First-principles data

Compound, Symmetry, System, Method, Result
MgNiO3, R-3, -, MACE-MPA-0 (machine-learned potential), G_VRH 72.71 GPa; Hill-averaged Young's modulus 188.6 GPa; single-crystal elastic constant C11 266.1 GPa; single-crystal elastic constant C12 125.7 GPa; single-crystal elastic constant C13 100.8 GPa; single-crystal elastic constant C33 220.5 GPa
YScIrNi(110) slab, F-43m, thickness t = 9.2 Å, HSE06 hybrid DFT, calculated VBM–CBM gap 0.00 eV
ScMo2Al4(101) slab, I4/mmm, thickness t = 8.2 Å, PET-OMAD-S (machine-learned potential), surface formation energy 1.91 J m-2
CrPdAs(10-10) slab, P-62m, thickness t = 22.4 Å, r2SCAN meta-GGA, electron work function 4.67 eV
ordered Sn0.5Ge0.5Te(010) slab, Cm, thickness t = 8.6 Å, HISS, ionization potential (IP) 4.86 eV
Ta3Mo2Cr3N4, P4mm, -, PBEsol+DMFT, largest persistent d-electron local moment in the paramagnet 2.104 Bohr magnetons; largest instantaneous d-electron local moment 2.673 Bohr magnetons
ScZrN2(11-20) slab, R-3m, thickness t = 11.2 Å, HSE06 hybrid DFT, electron work function 2.38 eV
ordered Hf0.5Ti0.5V5, C2/m, -, WC, DOS within ~0.4 eV of E_F 1.599 states/eV per atom